DFT results

Task: estimate the PET-MAD-S 1.6 (machine-learned potential) result for AlPtLa2 (space group Amm2) (remark: without LO-TO splitting).
Answer: highest Γ-point phonon frequency 253 cm⁻¹